Computed values

fourth intermediate in the aqueous cleavage of the Ge-O bond of GeF3-OSi(OH)3 (a cluster model of a silicate of Ge) by water, 3 further explicit waters, in pure water, associative path; at this point: adduct | B3LYP-D4/C-PCM | Ge-O distance (bond to the leaving group) 2.214 Å
second TS in the aqueous Ge-O bond-breaking reaction between HF and the Ge(OH)3-OGe(OH)3 cluster model of GeO2, 1 further explicit water, etchant at 1 mol/L, associative path; at this point: H transfer | B3LYP-D4/C-PCM | Ge-O distance (bond to the leaving group) 1.856 Å | magnitude of the imaginary frequency 466 cm-1